Crystal  Symmetry  Case  Method  Remark  Vacancy-induced change in total magnetic moment [μ_B]
BaSiO3  C2/c  neutral Si vacancy  r2SCAN  -  2
FeCoNi3  P4/mmm  neutral Ni vacancy  r2SCAN  -  -0.22
Pb3Bi2Te6  R-3m, no. 166  neutral Te monovacancy (VTe)  r²SCAN+rVV10  -  0.00
NdBi2AuO4  P4/mmm, no. 123  neutral Bi monovacancy (VBi)  r2SCAN  4f moments left out  0.00